{"formula": "In2Se", "sg": "Fmm2", "case": "at 1.5 GPa", "xc": "r2SCAN meta-GGA", "density of states within about 0.2 eV of the Fermi level [states/eV per atom]": 0.321, "mean Fermi velocity [10⁵ m/s]": 7.114}
{"formula": "RhAu₈", "sg": "#139", "xc": "r2SCAN+rVV10", "density of states within about 0.2 eV of the Fermi level [states/eV per atom]": 0.478}
{"formula": "SmTi2FeN", "sg": "P4/mmm", "case": "at 3 GPa", "xc": "DFT (PBEsol)", "density of states within about 0.2 eV of the Fermi level [states/eV per atom]": 2.523, "spin polarisation near the Fermi level [%]": 50.82, "largest spin moment on one atom [μB]": 5.145}
{"formula": "Ca3In", "sg": "Cmcm", "xc": "BEEF-vdW", "density of states within about 0.2 eV of the Fermi level [states/eV per atom]": 0.965}
{"formula": "Al₃Ni₄", "sg": "#139", "xc": "r2SCAN meta-GGA", "density of states within about 0.2 eV of the Fermi level [states/eV per atom]": 0.586}
{"formula": "Cd3Zn2Se3Te2", "sg": "R3m", "xc": "DFT (PBEsol)", "density of states within about 0.2 eV of the Fermi level [states/eV per atom]": 0.288}
{"formula": "AuHSe", "sg": "#2", "xc": "vdW-DF-C09", "density of states within about 0.2 eV of the Fermi level [states/eV per atom]": 0.484}
{"formula": "Mg₂Zr₄CN", "sg": "#164", "xc": "r2SCAN meta-GGA", "density of states within about 0.2 eV of the Fermi level [states/eV per atom]": 0.614}
{"formula": "Ru₄Cu", "sg": "#71", "xc": "r2SCAN meta-GGA", "density of states within about 0.2 eV of the Fermi level [states/eV per atom]": 1.004}
{"formula": "B2 cobalt monosilicide", "case": "(001) in-plane biaxial strain of -3%", "xc": "r2SCAN-L", "density of states within about 0.2 eV of the Fermi level [states/eV per atom]": 0.451, "mean Fermi velocity [10⁵ m/s]": 4.066, "spin polarisation near the Fermi level [%]": -25.49, "largest spin moment on one atom [μB]": 0.595, "mean in-plane stress, positive in tension [GPa]": -0.236}
{"formula": "YRh₂B₂C", "sg": "#139", "xc": "DFT-LDA", "density of states within about 0.2 eV of the Fermi level [states/eV per atom]": 0.339}
{"formula": "MnCo2Zn3", "sg": "Cmmm", "case": "-0.5% biaxial strain in the (001) plane", "xc": "DFT (PBEsol)", "density of states within about 0.2 eV of the Fermi level [states/eV per atom]": 0.852, "spin polarisation near the Fermi level [%]": -56.35, "largest spin moment on one atom [μB]": 2.887, "energy relative to the unstrained cell [meV/atom]": 0.253, "mean in-plane stress, positive in tension [GPa]": -0.763}
{"formula": "VFeIrNi", "sg": "#47", "case": "+1% biaxial strain parallel to (001), zero out-of-plane strain", "xc": "DFT (PBEsol)", "remark": "doubtful", "density of states within about 0.2 eV of the Fermi level [states/eV per atom]": 0.587, "mean Fermi velocity [10⁵ m/s]": 3.261, "spin polarisation near the Fermi level [%]": -49.07, "largest spin moment on one atom [μB]": 2.156, "energy relative to the unstrained cell [meV/atom]": 3.625, "mean in-plane stress, positive in tension [GPa]": 5.173}
{"formula": "AuAg₂S₂", "sg": "#139", "xc": "DFT-LDA", "density of states within about 0.2 eV of the Fermi level [states/eV per atom]": 0.203}
{"formula": "CeAu₂P₂", "sg": "#139", "xc": "TM", "density of states within about 0.2 eV of the Fermi level [states/eV per atom]": 0.887}
{"formula": "Hf₂Ti₂MoIr₃", "sg": "#119", "xc": "LAK", "remark": "doubtful: the average over energy may be far from the value at the Fermi level itself, and can even change the other way", "density of states within about 0.2 eV of the Fermi level [states/eV per atom]": 0.415}
{"formula": "Pt₂Zn₄AlSi", "sg": "#187", "xc": "r2SCAN meta-GGA", "density of states within about 0.2 eV of the Fermi level [states/eV per atom]": 0.140}
{"formula": "Hf₂TiSe₃Te₃", "sg": "#8", "xc": "r2SCAN+rVV10", "density of states within about 0.2 eV of the Fermi level [states/eV per atom]": 0.186}
{"formula": "SrPtGa₂Si", "sg": "#107", "case": "pressure: 10 GPa", "xc": "SCAN", "density of states within about 0.2 eV of the Fermi level [states/eV per atom]": 0.351}
{"formula": "CuGePS", "sg": "#160", "case": "shear strain of +4.5% between the [0001] and [1-100] directions", "xc": "SCAN", "density of states within about 0.2 eV of the Fermi level [states/eV per atom]": 0.046}
{"formula": "Ru₄RhNi", "sg": "#156", "xc": "DFT (PBEsol)", "density of states within about 0.2 eV of the Fermi level [states/eV per atom]": 1.023}
{"formula": "CoAgAl₅", "sg": "#160", "xc": "MVS", "density of states within about 0.2 eV of the Fermi level [states/eV per atom]": 0.372, "spin polarisation near the Fermi level [%]": -28.03, "largest spin moment on one atom [μB]": 1.118}
{"formula": "Rh₇Sn₃", "sg": "#12", "xc": "AM05", "density of states within about 0.2 eV of the Fermi level [states/eV per atom]": 0.677}
{"formula": "Hf₃Zr₂N₄", "sg": "#12", "xc": "WC", "density of states within about 0.2 eV of the Fermi level [states/eV per atom]": 0.361}